{"formula": "K2CrO4(100) surface", "sg": "No. 62", "case": "top layer K, then 3 O, Cr and KO, from the bulk band edges", "xc": "hybrid DFT (HSE06)", "ionisation energy [eV]": 7.36}
{"formula": "Al12Si", "sg": "Im-3", "case": "(100) surface, ending in 4 Al over Al4Si", "xc": "DFT (r2SCAN)", "outward shift δz of outer Al atoms with respect to mid-slab [Å]": -0.13}
{"formula": "YbAu", "sg": "Pnma", "case": "(100) surface, ending in Au over Yb", "xc": "DFT (r2SCAN)", "work function Φ [eV]": 3.69}
{"formula": "Ag3Cu3P2S8", "sg": "No. 1", "case": "Ho substituting for Ag, site 1a at 0.48 0.3 0.49", "xc": "DD-RSH-CAM", "remark": "further charges may be stable; 4f levels left out", "(+2/0) defect level above the top of the valence band [eV]": 1.56, "(+2/0) defect level below the bottom of the conduction band [eV]": 1.21, "(0/-2) defect level above the top of the valence band [eV]": 2.56, "(0/-2) defect level below the bottom of the conduction band [eV]": 0.22}
{"formula": "alpha-Al2O3", "sg": "R-3c", "case": "Cl on O's site next to F on O's site", "xc": "hybrid DFT (HSE06)", "remark": "the host may rearrange around Cl_O(-1)", "complex binding energy (energy cost of separating the pair) for (Cl_O–F_O)⁻² from Cl_O⁻¹ + F_O⁻¹ [eV]": 1.65}
{"formula": "Sc2SbSe", "sg": "Pnma", "case": "(001) surface, ending in Sc over Sb", "xc": "DFT (r2SCAN)", "scalar surface stress ½ Tr f (positive if tensile) [N/m]": -0.8}
{"formula": "chalcopyrite MgSiP2(001) surface", "case": "top layer half a plane of P, then MgSi", "xc": "DFT (r2SCAN)", "E_surf [J/m²]": 1.21}
{"formula": "IrAs3", "sg": "Im-3", "case": "Sn on As's site, in the growth that favours it most", "xc": "r²SCAN with HSE06 band edges", "midgap formation energy [eV]": -0.07}
{"formula": "Mg3IrO6", "sg": "R-3", "case": "(11-20) surface, ending in O over 2 Mg and, on the other side, ending in O over Mg", "xc": "DFT (r2SCAN)", "surface energy averaged over both terminations [J/m²]": 1.23, "energy of filled surface states above the top of the valence band [eV]": 0.55, "half the trace of the mean surface stress tensor (tensile positive) [N/m]": 0.4}
{"formula": "Cu2CdSnTe3S", "sg": "No. 8", "case": "missing Cu atom, in the growth that favours it most", "xc": "r²SCAN+rVV10 with HSE06 band edges", "charge-state 0 formation energy (EF at the VB maximum) [eV]": 0.57, "charge-state -1 formation energy (EF at the VB maximum) [eV]": 0.60}
{"formula": "CaN(31-1) surface", "sg": "No. 12", "case": "top layer Ca, then CaN2, from the bulk band edges", "xc": "hybrid DFT (HSE06)", "E_vac − E_CBM [eV]": 1.76}
{"formula": "high-temperature tetragonal La2NiO4(001) surface", "case": "top layer O, then La", "xc": "r²SCAN+U", "outward shift δz of outer O atoms with respect to mid-slab [Å]": -0.05}
{"formula": "Y(SeO3)F(001) surface", "sg": "No. 11", "case": "top layer O, then Se, from the bulk band edges", "xc": "DFT (r2SCAN)", "ionisation energy [eV]": 6.93}
{"formula": "ScInS3", "sg": "No. 36", "case": "vanadium substituting for Sc", "xc": "r²SCAN+rVV10 with HSE06 band edges", "number of unpaired electrons (q = +1)": 1, "number of unpaired electrons (q = 0)": 2, "number of unpaired electrons (q = -1)": 3}
{"formula": "half-Heusler ZrNiBi(111) surface", "case": "top layer Bi, then Ni and, on the other side, top layer Zr, then Ni", "xc": "DFT (r2SCAN)", "surface energy averaged over both terminations [J/m²]": 0.92, "half the trace of the mean surface stress tensor (tensile positive) [N/m]": 2.3}
{"formula": "MgGa2O4", "sg": "No. 91", "case": "missing Mg atom, in the growth that favours it most", "xc": "r²SCAN with HSE06 band edges", "midgap formation energy [eV]": 3.08}